DFT results

At the r²SCAN level, SrTl2As2 (C2/m) shows a unit-cell edge length a of 7.577 Å, a lattice constant b of 4.374 Å, a c of 9.478 Å, a mass density of 7.088 g/cm³, an average nearest-neighbor distance ⟨d_NN⟩ of 2.874 Å and an average distance d_avg from As to the 3 nearest atoms of 2.799 Å.
According to vdW-DF-C09, LaYAuSi3 (lanthanum yttrium gold silicide) (Fmmm) has a density of electronic states g(E) within roughly 0.4 eV on either side of the Fermi level of 0.349 states/eV per atom.
At the DFT-LDA level, a neutral In vacancy (site 2 of 2) in In3Ga5P8 (Pmm2) (32-atom cell) shows a theoretical maximum gap around the Fermi energy of 0.756 eV and a theoretical highest occupied to lowest unoccupied eigenvalue gap of 0.000 eV.
According to MACE-MPA-0 (machine-learned potential), RuCo2Ni2RhAl6 (Pmm2) has a S-wave velocity of the polycrystalline material of 3.805 km/s and a Debye temperature (elastic) of 544.6 K.
At the HSE level, the (1 1 0) surface plane of TiVO4 (titanium vanadium oxide) (C222_1) (4.6 Å thick layer) shows a net spin moment of 0.2 μ_B/atom.
According to B1WC, In6P4SbAs (C222) has a theoretical band-gap energy of 0.7 eV.
At the DFT-LDA level, Cd replacing In in Ru-In compound RuIn2 (P4/mmm) (site fraction 1/16) (remark: doubtful: it includes the strain energy of another functional's geometry) shows a substitution energy E_sub of 0.3 eV.
At the MS2 level, a neutral Ir-site vacancy in Sc-Ir-Pt compound Sc4Ir2Pt (R-3m) (28-atom cell, μ_i = μ_i(pure element)) (remark: doubtful: it includes the strain energy of another functional's geometry) shows a formation enthalpy of 2.7 eV.
At the r²SCAN+rVV10 level, the Co-Al-Ga compound Co6Al7Ga (Pm) (remark: doubtful: it includes the strain energy of another functional's geometry) shows a mixing enthalpy with respect to R-3m Co3Ga4 and R-3m Co3Al4 of -5.734 meV atom⁻¹.
According to DD-r²SCANH, GaAl5P5As (Pm) has a theoretical maximum gap around the Fermi energy of 2.370 eV and a theoretical highest occupied to lowest unoccupied eigenvalue gap of 2.370 eV.
At the mBEEF level, a neutral N interstitial defect in Nb-In compound NbIn (I4/mmm) (24-atom simulation cell) shows a density of electronic states g(E) within roughly 0.4 eV on either side of the Fermi level of 0.556 states/eV per atom.
According to SCAN+rVV10, In replacing Mo in TaWMo2Se8 (tantalum tungsten molybdenum selenide) (Imm2) (site fraction 1/4) has a density of electronic states g(E) within roughly 0.4 eV on either side of the Fermi level of 0.533 states/eV per atom.